First-principles data

Crystal, Symmetry, System, Method, Result
Ru11Si5, Pm-3m, on the lattice of Fe11Si5, DFT-r2SCAN, Poisson's ratio (Hill) 0.420
MgLa3Fe, Pm-3m, -, r2SCAN-L, V/N 30.7 Å^3/atom